crystal  case  method  remark  result
gas-phase reaction between GeH<sub>4</sub> and atomic F yielding GeH<sub>3</sub> and HF by abstraction  -  ωB97X-D3(BJ)  -  Δ<sub>r</sub>S(298 K, 1 bar) 27.6 J/(mol K); reaction zero-point energy change ΔE<sub>ZPE</sub> -1.0 kJ/mol
clean GaAs(111)A-2×2  neutral Be atom on Ga's site, 1.66 nm² cell  rev-vdW-DF2//r²SCAN+rVV10  r2SCAN+rVV10 missed its lab check; a carrier lies partly on the slab's underside  E<sub>seg</sub> (atomic layer 5 → 1, negative = favorable) 0.31 eV; segregation energy, E(atomic layer 3) − E(atomic layer 5) 0.02 eV
bare Ti(0001) surface  ordered monolayer of the amine C6H7N (R-NH2 → RNH2*, R = phenyl), 3.85 molecules per square nanometre, with 2 in the computational cell  rev-vdW-DF2  this kind of calculation missed its lab check; r2SCAN+rVV10's magnetism here may be an artefact; such tilts were far too large; not every molecule is bonded to the surface; a ring has leant over, and binds through its carbons; without spin, though the layer may be magnetic  average tilt of the tails away from the perpendicular to the surface 81.5 deg
ordered In<sub>0.5</sub>Ga<sub>0.5</sub>As  As PKA, CuAu-ordered zinc blende lattice, site with 2 Ga and 2 In neighbours, 144-atom simulation cell at 0 K, recoil launched along [-1 0.25 0.08], 41° from the nearest bond direction, its line passing 1.6 Å from the Ga atom 1.9 Å in front  r²SCAN molecular dynamics  -  max. PKA displacement (E<sub>PKA</sub> = 17.2 eV) 4.66 Å
wurtzite-type Al<sub>0.75</sub>Sc<sub>0.25</sub>N containing Si at 6.25% of cation sites and charge-balancing cation vacancies at 2.08% of cation sites  (0001) film biaxially strained by -2%, one Al<sub>32</sub>Sc<sub>12</sub>Si<sub>3</sub>N<sub>48</sub> SQS, P reversal in 48 f.u., lowest path found, path unconstrained  HSE06 on r²SCAN+rVV10 geometries  -  calculated electronic band gap (at the transition state) 3.85 eV
aluminum nitride (AlN)  substitutional B on the Al site neighboring substitutional B on the Al site, charge +1, spin 1/2, about C1 symmetry, nucleus: N with 4 Al at 1.87 to 1.90 Å, 2.92 Å from the atom with the most spin  PBEsol on HSE06 geometries  -  ¹⁴N Fermi contact hyperfine constant 1.25 MHz; ¹⁴N dipolar HFCC A<sub>dip</sub> (A∥ = A<sub>iso</sub> + 2A_dip) 1.96 MHz; ¹⁴N nuclear quadrupole coupling constant 0.12 MHz; site spin magnetisation (Voronoi-cell integration) 0.035 electrons
the gas-phase dissociative electron attachment e⁻ + VCp(OH) → VCp⁻ + OH  -  CCSD(T)//ωB97X-D3(BJ)  not checked against measurements; a ground state's spin is unsure  thermochemical threshold at 0 K 5.23 eV
amorphous InGaZnO_x (In/Ga/Zn molar ratio 3/1/1)  Ga atom (bonded to 5 O; 3.46 Å from the defect) at interstitial H (charge -1; as H on metal; nearest metals Zn at 1.6 Å, In at 2.0 Å, In at 2.7 Å, Ga at 3.1 Å and In at 3.4 Å)  r2SCAN  not checked against measurements; a learned potential made the glass; usually not the lowest form at this charge; without the cell's charged background, about 0.2 eV higher per unit of positive charge; with the core hole its sign may differ  Ga 1s BE shift (initial state only) vs. mean Ga BE of the defect-free film 0.00 eV; initial-state Ga 1s core-level binding energy shift relative to the same atom in the defect-free structure 0.02 eV
a-Ga<sub>2</sub>O<sub>3</sub>  O atom (bonded to 3 Ga; 3.37 Å from the defect) at an O vacancy with one H 2.1 Å away (charge -1; as H on metal; the missing O was bonded to 3 Ga; the metals nearest to the vacant site are Ga at 1.4 Å, Ga at 1.6 Å, Ga at 2.2 Å, Ga at 3.2 Å and Ga at 3.6 Å)  LAK on r²SCAN geometries  such values missed their lab check; a learned potential made the glass; metals trap two of the electrons  ¹⁷O quadrupole coupling constant (C_Q) 5.73 MHz
Al segregated to the coincidence interface between W(001) and TiN(001)  most stable interstitial site, one solute atom per 0.80 nm², matched at 8:9 surface cells, rotated by 45°, TiN strained by -0.2% and -0.2%  r2SCAN  not checked against measurements; an idealized interface, with no sites tried inside the TiN  segregation energy from substitutional solution in bulk tungsten (negative when the solute is bound) -0.85 eV
gaseous W(CO)5(PH3)  name: pentacarbonyl(phosphine)tungsten  ωB97M-V//ωB97X-D3(BJ)  -  negative of the anion's reorganization energy from the neutral geometry (anion fragments into a loose complex) -0.30 eV
reaction Ru(chd)(CO)3(g) + Al(C2H5)3(g) → RuAl(s) + chd(g) + 3 C2H4(g) + 3 CO(g) + 3/2 H2(g)  chd: 1,3-cyclohexadiene  CCSD(T) with measured sublimation enthalpies and rev-vdW-DF2's formation energy of the solid  -  reaction enthalpy at 298 K 2.83 eV